We ran PET-OMAD-S (machine-learned potential) on HfTi2Al4 (I4/mmm) and found that its min. optical phonon freq. at Γ (imag. as negative) is 102.6 cm^-1.
When tetragonal PtMo<sub>2</sub>Nb (#123) is calculated with PBEsol+SOC, the average DOS within approximately ±0.2 eV of the Fermi level is 1.030 states/eV per atom and the Fermi-surface average of v<sub>F</sub> is 4.779 10⁵ m/s.
We ran r2SCAN+rVV10 on monoclinic Ta<sub>2</sub>AlLaO<sub>8</sub> (#10) and found that its orientationally averaged effective hole mass (harmonic average) is 2.150 m0.
We ran SevenNet-l3i5 (machine-learned potential) on tetragonal hafnium diarsenide (#129) and found that its volume per atom is 19 Å³/atom.